clean surface of amorphous Al2O3, reaction Al* + BF3(g) → [1 B in Al's place]* + AlF3(g) at a top Al atom (originally bonded to 3 O), periodic surface cell, 1.11 nm² in area
functional: RPBE//r2SCAN+rVV10
remark: not checked against measurements; one patch of a glass that a learned potential made
conversion-step reaction energy (negative = exothermic): -0.50 eV